* NiAs-type IrSb, Cu-for-Ir substitution (Cu_Ir), substituted fraction x = 1/24: optB86b-vdW (remark: doubtful: it includes the strain energy of another functional's geometry) substitution energy 0.12 eV
* Mg2C3 in C2/m, B substituting for C (5-fold site), 1 in 36: PET-OMAD-S+D3(BJ) (machine-learned potential) substitution energy 1.07 eV
* Sn2InSbTe5 in P21, #4, Hg-for-Sb substitution (Hg_Sb), substituted fraction x = 1/4: r2SCAN+rVV10 substitution energy 0.79 eV
* double perovskite Ba2FeWO6 in Fm-3m, #225, Cu-for-Fe substitution (Cu_Fe), substituted fraction x = 1/4: r2SCAN (remark: doubtful: the run may have ended in a false, metastable or unconverged electronic or spin state) substitution energy 1.35 eV
* Ca2Mg3Ir in P63/mmc, #194, Na-for-Ca substitution (Na_Ca), substituted fraction x = 1/12: PET-MAD-S 1.6 (machine-learned potential) substitution energy 0.61 eV
* orthorhombic iron disilicide, Au-for-Fe substitution (Au_Fe) (site 2 of 2), substituted fraction x = 1/8: LAK (remark: doubtful: it includes the strain energy of another functional's geometry) substitution energy 2.62 eV
* Cr3Ge in Pm-3n, #223, Co-for-Ge substitution (Co_Ge), substituted fraction x = 1/8: OFR2 (remark: doubtful: it includes the strain energy of another functional's geometry) substitution energy 0.84 eV
* MgTl2SnTe4 in I-42m, #121, Ga-for-Sn substitution (Ga_Sn), substituted fraction x = 1/4: PET-MAD-S 1.6 (machine-learned potential) substitution energy -0.22 eV
* delafossite copper aluminum oxide in R-3m, #166, Ti-for-Al substitution (Ti_Al), substituted fraction x = 1/16: r2SCAN (remark: doubtful: the run may have ended in a false, metastable or unconverged electronic or spin state) substitution energy 1.36 eV
* CrB-type niobium monoboride, Cl-for-B substitution (Cl_B), substituted fraction x = 1/14: LDA (remark: doubtful: it includes the strain energy of another functional's geometry) substitution energy 4.60 eV
* NbMo2Se4Te2, W substituting for Mo (next to 6 Se) in a sheet, 1 in 6: r2SCAN (remark: doubtful: the cells may differ in a second way, such as a distortion that only some of them made, so their differences needn't come from the stated change) substitution energy 0.33 eV
* MgY2HfO6 in P21/c, #14, F-for-O substitution (F_O) (site 3 of 3), substituted fraction x = 1/24: PBEsol (remark: doubtful) substitution energy 2.02 eV
* In3Ga5As7Sb in P1, Al substituting for Ga (site 2 of 5), 1 in 10: r2SCAN substitution energy -0.33 eV
* antiferrodistortive strontium titanate, Re-for-Ti substitution (Re_Ti), substituted fraction x = 1/8: PBEsol substitution energy 5.41 eV
* CrAuSe4 in P2/m, #10, Mo-for-Cr substitution (Mo_Cr), substituted fraction x = 1/4: r2SCAN substitution energy 1.06 eV
* germanium disulfide (GeS2) in P42/nmc, #137, C-for-S substitution (C_S), substituted fraction x = 1/16: SCAN+rVV10 substitution energy 4.62 eV
* Ni2AlO4 in I41/amd, Si substituting for Al, 1 in 4: HSE06 (remark: doubtful: it includes the strain energy of another functional's geometry) substitution energy -1.67 eV
* ScTi2Al4 in I4/mmm, #139, W-for-Ti substitution (W_Ti), substituted fraction x = 1/8: PBEsol substitution energy 0.31 eV
* RuSi4P4 in P1, Te substituting for P (site 4 of 4), 1 in 24: r2SCAN substitution energy 2.73 eV
* Ba4SiCl4 in C2/m, Cs substituting for Ba (next to 4 Cl and 2 Si), 1 in 12: r2SCAN (remark: doubtful) substitution energy 1.21 eV
* beta′-molybdenum trioxide, Mg-for-Mo substitution (Mg_Mo) (site 1 of 2), substituted fraction x = 1/8: r2SCAN (remark: doubtful) substitution energy 6.96 eV
* bismuth oxytelluride (Bi2O2Te) in I4/mmm, #139, Lu-for-Bi substitution (Lu_Bi), substituted fraction x = 1/10: r2SCAN substitution energy -5.41 eV
* Ga2Al2As3Sb in Cmm2, Si substituting for As (site 1 of 2), 1 in 12: PBEsol (remark: doubtful) substitution energy 1.42 eV
* NiAs-type AlAs, bismuth-for-aluminum substitution, substitution level 1/18: revTPSS (remark: doubtful: it includes the strain energy of another functional's geometry) substitution energy 1.69 eV
* MgZn6S7 in R3m, #160, As-for-S substitution (As_S) (site 7 of 7), substituted fraction x = 1/21: PBEsol substitution energy 3.42 eV
* LiMoS2 in P-1, #2, Se-for-S substitution (Se_S) (site 3 of 4), substituted fraction x = 1/24: BEEF-vdW (remark: doubtful: it includes the strain energy of another functional's geometry) substitution energy 0.62 eV
* Y2NbIr4Si3 in P-4m2, #115, As-for-Si substitution (As_Si) (5-fold site), substituted fraction x = 1/12: PET-OMAD-S (machine-learned potential) substitution energy 0.84 eV
* AuGaTe2 in P1, Si substituting for Ga (next to 1 Au and 4 Te), 1 in 8: rVV10 substitution energy 1.02 eV
* WMo3S6Te2 in P3m1, #156, Re-for-Mo substitution (Re_Mo) (site 1 of 3), substituted fraction x = 1/9: r2SCAN+rVV10 substitution energy 1.84 eV
* NaBa3Ru2O9 in P-3m1, #164, Cs-for-Ba substitution (Cs_Ba) (site 1 of 2), substituted fraction x = 1/6: r2SCAN+SOC (remark: doubtful: it includes the strain energy of another functional's geometry) substitution energy 4.65 eV
* Mg2PbMnO6 in R3, #146, Li-for-Mg substitution (Li_Mg) (site 1 of 2), substituted fraction x = 1/8: r2SCAN+rVV10 substitution energy 3.76 eV
* Ga2AlPAs2 in C2, #5, Pb-for-Ga substitution (Pb_Ga) (next to 3 As and 1 P), substituted fraction x = 1/12: r2SCAN+SOC (remark: doubtful: it includes the strain energy of another functional's geometry) substitution energy 2.21 eV